Task: estimate the DFT-HSE06 result for gamma-TeO2 (space group P212121) (-1.2% uniaxial strain along [100]).
Answer: calculated E_g 4.24 eV
In experiments on unstrained TeO2 (α, P41212), the optical gap is 3.75 eV.

Task: estimate the DFT-r2SCAN result for intermetallic MgSc₂Sn (space group P4/mmm).
Answer: resistivity–mean free path product in the basal plane 14.29 10⁻¹⁶ Ω m² and product of resistivity and electron mean free path along the c direction 17.25 10⁻¹⁶ Ω m²

Q: What does SevenNet-0 (machine-learned potential) give for intermetallic ZnRhIn₂ (space group P4/mmm)?
A: The B_0 is 100 GPa.

Task: estimate the HISS result for intermetallic ZrRu₂In (space group Fm-3m).
Answer: calculated E_g 0.00 eV

Task: estimate the DFT-PBEsol result for V2O5 (space group Cc).
Answer: calculated E_g 1.44 eV
When V2O5 (Pmmn) is measured, the band gap is 2.17 eV.

Q: What does DFT-r2SCAN give for Nb3Rh (space group Pm-3n) (+0.5% uniaxial strain along [110])?
A: The mass density is 9.275 g/cm3, the average nearest-neighbor distance ⟨d_NN⟩ is 2.649 Å, the distance from niobium to the closest atom in its first coordination shell is 2.572 Å, the distance from Nb to its farthest first-shell neighbor is 3.162 Å and the average lateral strain is -0.165 %.

Task: estimate the DFT-PBEsol result for Na2HgSiSe4 (space group I-42m).
Answer: harmonic mean of the directional hole effective masses 0.814 m_e, Voigt–Reuss–Hill shear modulus 12.07 GPa, VRH-averaged elastic modulus E 31.81 GPa, second-order elastic constant C11 38.84 GPa and second-order elastic constant C12 25.63 GPa

Task: estimate the r2SCANh result for Hg₃MgS₂Te₂ (space group Amm2) (lattice parameters set to CdHg₃S₂Te₂ values).
Answer: calculated E_g 0.56 eV